{"compound": "Mg2HgZnS4", "space_group": "R3m", "method": "DFT (PBEsol)", "remark": "doubtful", "static dielectric constant κ": 9.9}
{"compound": "La3GaAl4O12", "space_group": "Cm", "method": "DFT (PBEsol)", "static dielectric constant κ": 13.7}
{"compound": "rock-salt CaSe", "space_group": "Fm-3m", "method": "DFT (PBEsol)", "static dielectric constant κ": 12.0, "experiment": "static permittivity 7.8"}
{"compound": "rhombohedral calcium uranate", "method": "DFT (r2SCAN)", "static dielectric constant κ": 18.1}
{"compound": "ordered Cd0.8Zn0.2S", "space_group": "I-4", "method": "DFT (PBEsol)", "remark": "doubtful", "static dielectric constant κ": 9.8}
{"compound": "ZnGaAlO4", "space_group": "Imma", "method": "DFT (PBEsol)", "static dielectric constant κ": 10.0}
{"compound": "SrGa2O4", "space_group": "Fd-3m", "method": "r2SCAN+D3(BJ)-ATM", "static dielectric constant κ": 12.1, "experiment": "SrGa2O4 (phase not stated): static permittivity 9.2 (ceramic, at microwave frequency, sintered at 1275 C)"}
{"compound": "Sn2SiGeN4", "space_group": "Cm", "method": "DFT (r2SCAN)", "static dielectric constant κ": 25.5}